Calculated properties

Within r2SCAN + Boltzmann transport with a constant mean free path, Heusler Cu2ZrAl [Fm-3m] (r2SCAN structure) (remark: this method missed its lab check) is found to have an ordinary RH (295 K, B → 0) of -2.02 ×10⁻¹⁰ m³/C.
Within LDA, a stack of α-In2Se3-type In2S3 (fourfold side down), α-In2Se3-type In2S3 (fourfold side down) and α-In2Se3-type In2S3 (fourfold side up) (bottom to top) in AbBcA BcCaB CbAaC stacking (sites lettered from the bottom, anions in capitals) (remark: not checked against measurements; rough, as the gap is nearly or fully closed; a negative gap means that bands overlap) is found to have a calculated electronic band gap of -0.13 eV.
Within HSE06, B on Si's site with added H near the interface of HfO2/SiO2 on Si0.75Ge0.25(001) strained to Si (3.1 Å into the Si0.75Ge0.25 from interface 1, the upper (001) face of Si0.75Ge0.25 against SiO2) (remark: one site in one model; one charge is only metastable; this method missed its lab check) is found to have a 0/-1 trap level above the Si0.75Ge0.25 valence band edge of 0.93 eV.
Within r2SCAN+rVV10, the etch step (*O)Si(CH3)3 + HCl(g) → *OH + SiCl(CH3)3(g) (HCl breaking the last Si-O back bond) on α-cristobalite SiO2 cut along the (101) plane and hydroxylated to 4.9 Q³ Si–OH groups per nm² (1.63 nm² cell) is found to have a new O-H bond length in the product of 0.97 Å.
Within r2SCAN+rVV10, adsorption structure of F2 on bare, non-hydroxylated m-HfO2(-111) (coverage 0.76 per nm², reacted: split into 2 × F (on Hf), 1 F-F bond opened) is found to have an Ec^nl contribution to E_ads of -0.20 eV.
An O atom (bonded to 1 Ga and 3 Zn at 1.97 to 2.03 Å) in amorphous InGaZnO4 (cooled at 270 K/ps) (defect-free, quenched sample 4) was studied in LAK on r2SCAN geometries (remark: such values missed their lab check; a learned potential made the glass), where its oxygen-17 quadrupolar coupling C_Q equals -1.96 MHz.
An interstitial H atom in aluminum nitride (AlN) (net spin 0 μB at charge +1 and 1 μB at charge 0, in a metastable form at charge 0) was studied in HISS (remark: one charge is never the lowest (negative U); such barriers missed their lab check, and real ones can be far lower), where its classical h⁺ capture barrier (CCD curve crossing, q_initial = 0) equals 2.47 eV.
Intact adsorbed PH3 on (2×2) phase of fcc-site O on Ir(111) at 1/4 ML coverage (coverage 0.98 per nm²) was studied in r2SCAN on r2SCAN+rVV10 geometries (remark: at best metastable, as a reacted form is lower), where its work function Φ of the adsorbate/substrate system equals 5.05 eV.
heavily phosphorus-doped 4H-SiC (P6_3mc) with 1.56% silicon-site substitution (7.6×10²⁰ cm⁻³) (periodic array of neutral dopants, site beside 4 C (quasi-cubic), at the undoped r2SCAN lattice, site symmetry 3m) was studied in r²SCAN (remark: not checked against measurements; another form is close in energy, and other methods may prefer it), where its ⟨dNN⟩ around P equals 1.823 Å, its shortest bond length around P equals 1.822 Å, its longest bond length around P equals 1.825 Å, its off-site displacement of the phosphorus atom equals 0.00 Å, its mean undoped-host bond length at the substitution site equals 1.885 Å and its ⟨Δa/a⟩ expected on full cell relaxation equals -0.047 %.
the (110) cubic Al1 Pd1 surface [P213, #198] (outer planes as cut: Pd/Pd/AlPd/Al at depths of 0.0/0.3/1.0/1.7 Å) was studied in optB88-vdW//rev-vdW-DF2 (remark: not checked against measurements), where its electron work function equals 4.75 eV.
Within r²SCAN, substitutional hydrogen on an oxygen site, H_O, in amorphous indium gallium zinc oxide (In:Ga:Zn = 4:1:1) (charge -1, with H bonded to In at 1.86 Å, In at 1.89 Å, and 2.33 Å from the nearest O) (remark: a learned potential made the glass; this method's wavenumbers just missed their lab check) is found to have a highest H vibrational frequency in the harmonic approximation of 1459 cm-1 and a Bader charge of H of -0.43 e.
Within r2SCAN+rVV10, the reaction AlCl* + 2 F* → Al vacancy + AlF2Cl(g) at a top Al atom (originally bonded to 2 O and 2 F) on a-Al2O3 surface, F surface density 7.2 nm⁻² (1.11 nm² cell) (remark: not checked against measurements; one patch of a glass that a learned potential made; the surface is metastable, as it has a lower form) is found to have an etch product desorption energy of 3.30 eV.
Within RPBE//rev-vdW-DF2, the reaction Ru(PhEt)(chd)* → Ru(cyclo[C(CH2CH2)CHCHCHCHCH])(chd)* + H* on Ru(10-15) (PhEt: ethylbenzene, chd: 1,3-cyclohexadiene) is found to have an ETS relative to the gas-phase reactant of -1.80 eV.
gaseous AlH(NH2)2 (name: diamidohydridoaluminium) was studied in ωB97X-D3(BJ), where its center-to-ligand Al-H separation equals 1.578 Å, its center-to-ligand Al-N separation equals 1.773 Å, its H–Al–N angle equals 120 degrees and its N–Al–N angle equals 120 degrees.
Within r2SCAN+rVV10, isolated Li atom on free-standing monolayer h-BN with a four-atom hole (one N and its 3 neighbours) passivated by one H on each of its 6 rim atoms (remark: this method missed its lab check) is found to have an Eb at the lowest-energy site, relative to the free atom (positive = bound) of 0.31 eV, a penetration transition-state energy vs. free atom of 0.24 eV, a ΔE at the most stable site vs. bulk Li of 1.31 eV, an E_f of the penetration transition state (μ_Li = bulk Li) of 1.86 eV, an energy at the most stable site relative to an adatom on the pristine sheet of -0.16 eV and an energy at the top of the pass-through path measured from the adatom state on the pristine monolayer of 0.38 eV.
Within ωB97M-V//PBE0-D3(BJ), the gas-phase reaction SnCl4(NCMe) → SnCl4 + MeCN (NCMe: acetonitrile) (remark: not checked against measurements) is found to have a bond dissociation enthalpy (BDE) at 298 K of 25.7 kJ/mol, a ΔGr at 298 K and 1 bar of -13 kJ/mol, a ΔGr at 500 K and 1 bar of -42 kJ/mol and a ΔGr at 700 K and 1 bar of -71 kJ/mol.